Calculated properties

formula	system	theory	remark	magnitude of the change on doping in the vacuum-level step [eV]
a free-standing (101) film of 6 cation layers cut from tetragonal (P42/nmc) ZrO2	indexed on a 3.6 × 3.6 × 5.2 Å cell, with 2 H2O taken up on each face, doped with 2 La for Zr and 1 O vacancy per 45 Å² cell, dopants in the middle layers	PBEsol on r2SCAN+rVV10 geometries	not checked against measurements; sensitive to the arrangement of H	0.20